Calculated properties

Formula; Symmetry; Case; Theory; Result; expt.
α-Sn; Fd-3m; -; GGA-PBEsol; "mean distance to the nearest neighbour 2.831 Å; lattice constant a 6.537 Å; mean distance from the Sn site to its 4 nearest neighbours 2.831 Å"; a = 6.491 Å (cubic (FCC lattice))
TaIrCo2 intermetallic; P4/mmm; shear strain of +3.38% between the [110] and [001] directions; GGA-PBE; "mean distance to the nearest neighbour 2.612 Å; shortest distance from Ta to its first shell of neighbours 2.612 Å; longest distance from Ta to its first shell of neighbours 2.675 Å"; -
GeP; -; sheet, -1% biaxial strain in its plane; r²SCAN; "mean distance to the nearest neighbour 2.330 Å; height between the outermost atoms 4.932 Å; shortest distance from P to its first shell of neighbours 2.326 Å; longest distance from P to its first shell of neighbours 2.362 Å"; -
CoNa5SO2; P4/mmm; (001)-plane biaxial strain: -1.5%, cell clamped out of plane; GGA-PBE; "mean distance to the nearest neighbour 2.192 Å; shortest distance from Na to its first shell of neighbours 2.268 Å; longest distance from Na to its first shell of neighbours 2.295 Å"; -
Ta2CSi; Pmm2; keeping the Hf2CSi lattice; GGA-PBE; "mean distance to the nearest neighbour 2.445 Å; mean distance from the Ta site to its first shell of neighbours 2.318 Å"; -
InS (indium sulfide); R3m; keeping the InSe lattice; PBE+D3(BJ); "mean distance to the nearest neighbour 2.579 Å; mean distance from the S site to its 3 nearest neighbours 2.579 Å"; -
GeSiO4; C2221; keeping the SnSiO4 lattice; GGA-PBE; "mean distance to the nearest neighbour 1.656 Å; mean distance from the Ge site to its 4 nearest neighbours 1.754 Å"; -
BiSbSe3; -; freestanding sheet, biaxial in-plane strain ε = +2.4%; GGA-PBE; "mean distance to the nearest neighbour 2.904 Å; height between the outermost atoms 6.806 Å; shortest distance from Se to its first shell of neighbours 2.846 Å; longest distance from Se to its first shell of neighbours 3.115 Å"; -
HfZrSnS6 (hafnium zirconium tin sulfide); -; freestanding sheet, biaxial in-plane strain ε = +2.4%; GGA-PBE; "mean distance to the nearest neighbour 2.587 Å; height between the outermost atoms 2.839 Å; shortest distance from Hf to its first shell of neighbours 2.580 Å; longest distance from Hf to its first shell of neighbours 2.580 Å"; -
GaP (gallium phosphide); -; keeping the AlP lattice; DFT-LDA; "mean distance to the nearest neighbour 2.352 Å; mean distance from the Ga site to its 4 nearest neighbours 2.352 Å"; -
SiCO4; P2; +4.5% biaxial strain in the (001) plane, other dimensions held; GGA-PBEsol; "mean distance to the nearest neighbour 1.454 Å; shortest distance from Si to its first shell of neighbours 1.623 Å; longest distance from Si to its first shell of neighbours 1.658 Å"; -
Ga6AsSb5; Cm; (001)-plane biaxial strain: +1%, cell clamped out of plane; r²SCAN; "mean distance to the nearest neighbour 2.604 Å; shortest distance from Ga to its first shell of neighbours 2.504 Å; longest distance from Ga to its first shell of neighbours 2.694 Å"; -